DFT results

Within CCSD(T)//ωB97X-D3(BJ), gas-phase VI homolysis to V and I (remark: not checked against measurements; includes a large, rough spin-orbit shift; a ground state's spin is unsure) is found to have an energy required to break the bond at T = 0 K of 2.79 eV.
the gas-phase dissociation Se(NEtMe)(OH) → Se(OH) + NEtMe was studied in PBE0-D3(BJ)//ωB97X-D3(BJ) (remark: not checked against measurements), where its energy required to break the bond at T = 0 K equals 2.16 eV.
the gas-phase dissociation GaMe2(O2CH) → GaMe2 + O2CH was studied in r2SCAN-D4//ωB97X-D3(BJ) (remark: not checked against measurements), where its energy required to break the bond at T = 0 K equals 4.78 eV.
the TaBr2 + Cl channel of gas-phase TaClBr2 dissociation was studied in PBE0-D3(BJ)//ωB97X-D3(BJ) (remark: not checked against measurements; a ground state's spin is unsure), where its energy required to break the bond at T = 0 K equals 4.73 eV.
the gas-phase dissociation MoO(Me-amd) → Mo(Me-amd) + O (Me-amd: N,N'-dimethylacetamidinato) was studied in r2SCAN-D4//ωB97X-D3(BJ) (remark: not checked against measurements), where its energy required to break the bond at T = 0 K equals 7.24 eV.
Within B2GP-PLYP-D3(BJ)//ωB97X-D3(BJ), the gas-phase dissociation GaMe2(AsH3) → GaMe(AsH3) + CH3 (remark: not checked against measurements) is found to have an energy required to break the bond at T = 0 K of 1.49 eV.
Within B2GP-PLYP-D3(BJ)//ωB97X-D3(BJ), the gas-phase dissociation ReOF3 → ReF3 + O (remark: not checked against measurements) is found to have an energy required to break the bond at T = 0 K of 6.35 eV.
Within ωB97M-V//ωB97X-D3(BJ), the gas-phase dissociation RhMeF → RhF + CH3 (remark: not checked against measurements) is found to have an energy required to break the bond at T = 0 K of 2.09 eV.
Within B2GP-PLYP-D3(BJ)//ωB97X-D3(BJ), the dissociation of gaseous Fe(NO)2 into Fe(NO) and NO (remark: not checked against measurements; a ground state's spin is unsure) is found to have an energy required to break the bond at T = 0 K of 2.15 eV.
the gas-phase dissociation Rh(MeCp)(cod) → Rh(cod) + MeCp (cod: 1,5-cyclooctadiene) was studied in ωB97M-V//ωB97X-D3(BJ) (remark: not checked against measurements), where its energy required to break the bond at T = 0 K equals 3.91 eV.
the gas-phase dissociation S(OH)(OiPr) → S(OiPr) + OH was studied in B2GP-PLYP-D3(BJ)//ωB97X-D3(BJ) (remark: not checked against measurements), where its energy required to break the bond at T = 0 K equals 2.98 eV.
gas-phase MnF homolysis to Mn and F was studied in r2SCAN-D4//ωB97X-D3(BJ) (remark: not checked against measurements), where its energy required to break the bond at T = 0 K equals 5.17 eV.